Task: estimate the r2SCAN result for Hf3Ni4Zn2 in C2/m.
Answer: density of states within about 0.2 eV of the Fermi energy 0.640 states/eV per atom

Q: What does BEEF-vdW give for Ti₃Ga in Cmcm (on the lattice of Ti3Pb) (remark: doubtful: the average over energy may be far from the value at the Fermi level itself, and can even change the other way)?
A: The density of states within about 0.2 eV of the Fermi energy is 1.121 states/eV per atom.